Calculated properties

NbSnSe₂Te₂, nanosheet, +2.4% biaxial strain in its plane by LDA -> near-Fermi-level density of states (DOS, window half-width ≈ 0.2 eV) 0.427 states/eV per atom
MgAg₂SiS₄ [Pmn2₁, orthorhombic] by PBE -> lowest zone-center optical phonon frequency (negative if imaginary) 34.63 cm^-1